MgSnSeO6 [P312, no. 149] by DFT (r2SCAN) → lowest optical phonon at the zone centre (negative if imaginary) 121.6 cm⁻¹, mean electronic relative permittivity 3.598, long-wavelength refractive index (mean over directions) 1.897, birefringence (extraordinary less ordinary index) -0.197
barium gold germanide (BaAuGe) [P-6m2, no. 187] by SCAN → volume 27.8 Å³/atom
Zn4VPN6 [Cm, no. 8] by DFT (r2SCAN) → lowest optical phonon at the zone centre (negative if imaginary) 122.3 cm⁻¹
cadmium indium antimonide (Cd9InSb2) [P-3m1, no. 164] by DFT-PBEsol → density of states within about 0.4 eV of the Fermi level 0.343 states/eV per atom